First-principles data

HSE06 predicts that a neutral vacancy on the Y sublattice (V_Y) in BaY₃Ru [No. 194] (30-atom supercell, referenced to the pure elements) (remark: doubtful: it includes the strain energy of another functional's geometry) has a formation energy E_f of 2.30 eV.

HISS+SOC gives Ga substituting for Si (site 2 of 3) in BaSi6 [Cmcm] (1 in 36) an average DOS within approximately ±0.4 eV of the Fermi level of 0.218 states/eV per atom.

PBEsol gives a substitutional Y impurity at the In site (Y_In) (site 1 of 2) in indium(III) antimonide-IV [No. 63] (1-in-12 replacement) a substitution energy of -1.83 eV.

PBEsol predicts that Zr₂TiRh₃ [No. 71] has a Debye characteristic temperature from elastic data of 350.1 K.

PBEsol gives the (100) facet of NiCu₂Al [No. 139] (5.3-Å-thick slab) an average DOS within approximately ±0.2 eV of the Fermi level of 0.444 states/eV per atom.

r2SCAN+D3(BJ) gives a 2D slab of Ga₄TeSeS₂ [No. 6] (1L nanosheet) (remark: doubtful) an EA of 3.61 eV.

PBEsol gives Ga₃Al₂PAs₄ [No. 8] a minimum optical phonon frequency ω_min at the Γ point (imaginary modes negative) of 67.59 cm⁻¹.

PET-MAD-S 1.6 (machine-learned potential) predicts that Y5AgSe2S2 [C2/m] has a speed of sound (shear waves, polycrystal) of 2.497 km/s and a Debye characteristic temperature from elastic data of 290.6 K.